Task: estimate the WC result for the (100) surface of BiPO4 in Cmcm (10.5 Å film) (remark: doubtful: it includes the strain energy of another functional's geometry).
Answer: specific surface energy 0.43 J m-2

Q: What does PBE give for Li3PS2Se2 in Fmm2?
A: The length of lattice vector a is 8.157 Å, the length of lattice vector b is 8.193 Å, the unit cell dimension c is 10.35 Å, the volumetric mass density is 2.631 g/cc, the mean nearest-neighbour distance is 2.268 Å and the min. internuclear distance is 2.073 Å.

Q: What does PBEsol give for CaAu2Cd in Fm-3m?
A: The cell volume per atom is 20.3 Å^3/atom.

Q: What does LDA give for a two-dimensional crystal of ordered GeAs0.5P0.5?
A: The calculated width of the largest electronic gap close to EF is 1.425 eV and the calculated E_LUMO − E_HOMO is 1.425 eV.